crystal & case & method & remark & core-level C 1s binding-energy shift (relative to C bonded to 3 H and Si in gaseous SiMeCl3, after adding the adsorbate-free surface's work function) [eV] & initial-state part of the C 1s shift (relative to C bonded to 3 H and Si in gaseous SiMeCl3, after adding the adsorbate-free surface's work function) [eV] & final-state (screening) part of the C 1s shift (relative to C bonded to 3 H and Si in gaseous SiMeCl3, after adding the adsorbate-free surface's work function) [eV] \\
\hline
clean TiN(100) slab & C atom (bonded to 3 H and Si) of intact adsorbed SiMeCl3, coverage 0.86 per nm² & r2SCAN ΔSCF on r2SCAN+rVV10 geometries & not checked against measurements; at best metastable, as a reacted form is lower & -3.06 & -0.89 & -2.17 \\